Computed values

| formula | symmetry | case | method | result |
|---|---|---|---|---|
| (11-20) InAgGe2O6 surface | R-3 | film thickness 5.2 Å | DFT (PBEsol) | theoretical band gap E_g 0.86 eV |
| SnGeSi4N8 | Pm | Sn_Si^{0} center (site 1 of 4), 28-atom supercell | r2SCAN meta-GGA | theoretical largest gap near E_F 3.146 eV; theoretical HOMO-LUMO gap 3.146 eV |
| (100) orthorhombic perovskite SZO surface | Pnma | film thickness 8.7 Å | DFT (PBEsol) | E_vac − E_VBM 5.91 eV |
| Ni2GeSi | P21/m | - | DFT (PBE) | E_form -0.40 eV/atom |